GeNbTe (P4/nmm) by r2SCAN+rVV10 -> Ge 4s contribution to N(E_F) in states per eV per Ge atom 0.008, Ge 4p contribution to N(E_F) in states per eV per Ge atom 0.061, Nb 4d contribution to N(E_F) in states per eV per Nb atom 1.17, Te 5s contribution to N(E_F) in states per eV per Te atom 0.014, Te 5p contribution to N(E_F) in states per eV per Te atom 0.12
Ni₂PdPt₂ (C2/m) by r2SCAN -> Ni 3d contribution to N(E_F) in states per eV per Ni atom 1.10, Pd 4d contribution to N(E_F) in states per eV per Pd atom 0.59, Pt 5d contribution to N(E_F) in states per eV per Pt atom 0.64
MgRu₂Al₁₀ (Cmcm) by r2SCAN -> Ru 4d contribution to N(E_F) in states per eV per Ru atom 0.32, Al 3p contribution to N(E_F) in states per eV per Al atom 0.19
ZrAu₄Al₃ (R3̄m) by r2SCAN -> Zr 4d contribution to N(E_F) in states per eV per Zr atom 0.84, Au 5d contribution to N(E_F) in states per eV per Au atom 0.084, Al 3p contribution to N(E_F) in states per eV per Al atom 0.28